Simulation summary

## trigonal Al2GaInN4 (P3m1)
HSE06@PBE results
computed E$_{g}$ (direct): 2.279 eV

## Sb$_{3}$B$_{5}$As$_{8}$ (Pm, No. 6)
r²SCAN results
enthalpy of formation: 0.2 eV/atom

## Na3AuO3 (P42/mnm)
PBEsol results
cell volume per atom: 14 A^3/atom

## TiBiFe2O6 (R3)
PBE results
remark: doubtful: it includes the strain energy of another functional's geometry
enthalpy of formation: -1.7 eV/atom